When the band of the bend of CH bonded to two C and Ru (the 4th highest in wavenumber of 4 such; 5 modes per cell) at the reacting site after the step N-H* + RuCp2 → N-Ru(C5H5)* + CpH on (0001) face of beta-Si₃N₄ carrying 6.0 NH₂ sites and 6.0 NH sites per nm² (simulation cell of 1.5 nm²) is calculated with PBEsol (remark: not checked against measurements; the product may have lower forms), the I_IR per cell (E ⊥ surface) is 26 km/mol. When the reaction CH₃NH* → CH₃N* + H* on Ni₂Al₃(101̄1) is calculated with non-spin-polarized r2SCAN+rVV10//rev-vdW-DF2 (remark: the same calculation in rev-vdW-DF2 missed its lab check; these minima needn't be the lowest), the E_a,fwd (from the adjacent pre-TS minimum) is 1.226 eV and the activation energy for the back reaction from the local minimum just after the saddle point is 0.663 eV. We ran r2SCAN+rVV10 on a surface Zn atom (bonded to 3 O, and to Zn of the adsorbate; 1.4 Å below the adsorbate-free surface's top heavy atom) beside intact adsorbed ZnEt2 on hydroxylated (0001) slab of wurtzite ZnO (bridging OH: 5.6 nm⁻²) (adsorption density 0.92 nm⁻²) (remark: the slab has an unscreened polarization field; at best metastable, as a reacted form is lower; a bond of the surface opens) and found that its shortest Zn–O bond is 1.92 Å, its longest Zn–O bond length is 1.98 Å and its distance from Zn to the bonded Zn atom of the adsorbate is 2.63 Å. When S at a substitutional site paired with H in an interstitial position in diamond (C) (charge 0, Cs symmetry, local vibrational mode: the highest of 3, mainly a stretch of S-H) is calculated with PBEsol at r2SCAN's lattice, the harmonic frequency is 3003 cm⁻¹. We ran r2SCAN on HSE06 geometries on B on C's site next to Sc on Si's site in 4H-SiC [P63mc] (4H polytype, charge -1, spin 1/2, on the hexagonal site of C and the quasi-cubic site of Si, about Cs symmetry, nucleus: Si with 3 C at 1.88 to 1.89 Å and 1 B at 1.91 Å, 1.91 Å from the atom with the most spin) and found that its integrated spin magnetization in the atom's Voronoi volume is 0.017 electrons. When the reaction Si2H6* → 2 SiH3* on Si-terminated IrSi(011) (axes b < a < c) precovered with 2.5 CH2CHCH2 per nm² (A = 1.57 nm²) is calculated with RPBE//rev-vdW-DF2 (remark: the path may rise further; any barrier to entering the layer is left out; only an estimate, as no saddle converged), the transition-state energy relative to the gas-phase reactant is 1.35 eV. We ran r2SCAN on HSE06 geometries on a B-on-Si substitution paired with a Hf-on-Si substitution in low quartz (SiO₂) (charge 0, spin 1/2, about C1 symmetry, nucleus: B with 4 O at 1.40 to 1.49 Å, part of the defect, 1.48 Å from the atom with the most spin) (remark: in a test radical the isotropic part was over 25% off the all-electron value) and found that its isotropic hyperfine parameter a for ¹¹B is -21.6 MHz and its ¹¹B anisotropic hyperfine constant b (A∥ = a + 2b) is -2.63 MHz. We ran HSE06 at r2SCAN's lattice on a P-on-Si substitution paired with H in an interstitial position in ZrSiO₄ [I4₁/amd, no. 141] (charge 0, Cs symmetry, local vibrational mode: the 2nd highest of 5, a bend or wag of H across its bond to P) and found that its harmonic frequency is 1510 cm⁻¹.